One impact of a neutral 25 eV Ar atom on AlN(0001) fully capped at the top Al atoms by NH2 (three in four) and NH3 (one in four) (incident along the normal, on a line that passes 0.88 Å from H 0.5 Å above the top and 0.77 Å from H 0.3 Å above the top, slab at 0 K, at the moment of the greatest force on the projectile) was studied in r2SCAN molecular dynamics (remark: the total energy wasn't well conserved; one trajectory, not a mean), where its kinetic energy (KE) of the impinging particle equals 11.19 eV.
One impact of a neutral 50 eV Ar atom on clean Si0.5Ge0.5(100)-p(2×2) surface with buckled dimers (normal incidence, aim offset 0.1 Å from the highest Si atom, miss distances 0.10 Å from Si at 0.9 Å depth and 1.97 Å from Ge at 3.1 Å depth, slab 0 K, depth below the host's highest atom, negative above) was studied in r2SCAN molecular dynamics (remark: one trajectory, not a mean), where its projectile KE after 31.1 fs equals 1.78 eV, its projectile KE after 55.5 fs equals 1.06 eV, its projectile KE after 109.6 fs equals 1.31 eV, its projectile KE after 160.9 fs equals 0.87 eV, its projectile KE after 228.9 fs equals 0.91 eV and its projectile KE after 288.9 fs equals 0.98 eV.